crystal & space group & system & method & remark & result \\
\hline
MgNbGa2 & P4/mmm & - & optPBE-vdW & - & density of electronic states g(E) within roughly 0.4 eV on either side of the Fermi level 0.554 states/eV per atom \\
tetragonal Ta3Ru2Al & P4/mmm, no. 123 & neutral tantalum vacancy (VTa) (next to 4 Al, 4 Ru and 4 Ta), 24 atoms per supercell & SOGGA & - & density of electronic states g(E) within roughly 0.4 eV on either side of the Fermi level 0.707 states/eV per atom \\
monoclinic SrWGaO5 & C2/c, no. 15 & tantalum-on-tungsten substitution (TaW), 1 of 4 replaced & r²SCAN & - & density of electronic states g(E) within roughly 0.4 eV on either side of the Fermi level 0.264 states/eV per atom \\
(010)-oriented rhombohedral HNiOCl surface & R3m, no. 160 & 4.9 Å thick film & HSE & - & magnetic moment 0.50 μB per atom \\
tetragonal Hf4Pd2Ag5Au & I4mm, no. 107 & - & optPBE-vdW & - & cell volume per atom 18.4 Å^3/atom \\
rhombohedral Nb2O3 (diniobium trioxide) & R-3, no. 148 & - & GGA-PBEsol & - & cell volume per atom 13.4 Å^3/atom \\
NbCoNiAl & F-43m & (110) surface, 10.4 Å film & r²SCAN & doubtful & density of electronic states g(E) within roughly 0.2 eV on either side of the Fermi level 0.639 states/eV per atom; spin polarisation in the vicinity of the Fermi level -16.30 %; largest on-site spin moment 1.481 μB \\
(001)-oriented monoclinic Y2Hf2N3 surface & C2/m, no. 12 & 16.4 Å thick film & r2SCAN+SOC & - & work function Φ 3.75 eV \\
tetragonal BaZn3Ga4 & P4/mmm, no. 123 & germanium-on-gallium substitution (GeGa), 1 of 16 replaced & HSE & - & density of electronic states g(E) within roughly 0.4 eV on either side of the Fermi level 0.302 states/eV per atom \\
(110)-oriented monoclinic CsPdBr3 surface & C2/c, no. 15 & 12.7 Å thick film & LDA & - & ionisation energy 5.13 eV \\
tetragonal Rb3PtO4 & I4/mmm, no. 139 & neutral native rubidium interstitial (Rb_i), 32-atom supercell, referenced to the pure elements & HSE & doubtful: it includes the strain energy of another functional's geometry & formation energy E_f -0.25 eV \\
cubic Ca6VSO7 & F-43m, no. 216 & - & HSE & - & magnetic moment 0.07 μB per atom \\
monoclinic Pt2Se3Te & C2/m, no. 12 & nanosheet, number of layers: 2 & r²SCAN & - & electron affinity 4.58 eV \\
FeNiTe & - & nanosheet & GGA-PBEsol & - & work function Φ 3.96 eV \\
Ag2Cu3Al8 & Cmmm & (110) surface, 6.8 Å film & AM05 & doubtful: it includes the strain energy of another functional's geometry & E_surf 1.22 J/m² \\
tetragonal Mg2AuGaSe4 & I-42m, no. 121 & - & r²SCAN & - & theoretical largest energy gap near the Fermi level 1.341 eV; theoretical E_LUMO − E_HOMO 1.341 eV \\